Li2Be2PBi in P4mm; PBEsol; elastic stiffness coefficient c11: 138.6 GPa; elastic stiffness coefficient c12: 4.68 GPa; elastic stiffness coefficient c13: 22.11 GPa; elastic stiffness coefficient c33: 83.13 GPa; elastic stiffness coefficient c44: 29.51 GPa
AgIrS2 (silver iridium sulfide) in R3m; PBEsol (remark: doubtful: the cell is unstable against strain in DFT); elastic stiffness coefficient c11: 160.9 GPa; elastic stiffness coefficient c12: 85.41 GPa; elastic stiffness coefficient c13: 82.03 GPa; elastic stiffness coefficient c33: 119.0 GPa; elastic stiffness coefficient c44: -40.95 GPa
Ba2SrRuS6 (barium strontium ruthenium sulfide) in I4/m; PBEsol (remark: doubtful: the cell is unstable against strain in DFT); elastic stiffness coefficient c11: 59.95 GPa; elastic stiffness coefficient c12: 97.73 GPa; elastic stiffness coefficient c13: 29.22 GPa; elastic stiffness coefficient c33: 123.9 GPa; elastic stiffness coefficient c44: 11.35 GPa
TiCoPtCu intermetallic in F-43m; EAM (force field); elastic stiffness coefficient c11: 108.2 GPa; elastic stiffness coefficient c12: 150.8 GPa; elastic stiffness coefficient c44: 67.94 GPa
ZnRuAs (zinc ruthenium arsenide) in P-62m; PBEsol (remark: doubtful: the cell is unstable against strain in DFT); elastic stiffness coefficient c11: 228.1 GPa; elastic stiffness coefficient c12: 172.7 GPa; elastic stiffness coefficient c13: 132.5 GPa; elastic stiffness coefficient c33: 194.1 GPa; elastic stiffness coefficient c44: -98.39 GPa
ordered Rb0.5Li0.5Cl in P4/nmm; PBEsol (remark: doubtful: the cell is unstable against strain in DFT); elastic stiffness coefficient c11: 26.77 GPa; elastic stiffness coefficient c12: 34.59 GPa; elastic stiffness coefficient c13: 5.89 GPa; elastic stiffness coefficient c33: 39.86 GPa; elastic stiffness coefficient c44: 6.23 GPa
LaLuO3 (lanthanum lutetium oxide) in P3m1; PET-OMat-S (machine-learned potential); elastic stiffness coefficient c11: 201.8 GPa; elastic stiffness coefficient c12: 140.4 GPa; elastic stiffness coefficient c13: 77.80 GPa; elastic stiffness coefficient c33: 140.2 GPa; elastic stiffness coefficient c44: 60.88 GPa
Ag3AuTe2 (silver gold telluride) in R32; PET-OMat-S (machine-learned potential); elastic stiffness coefficient c11: 62.78 GPa; elastic stiffness coefficient c12: 44.06 GPa; elastic stiffness coefficient c13: 17.72 GPa; elastic stiffness coefficient c33: 46.63 GPa; elastic stiffness coefficient c44: 0.43 GPa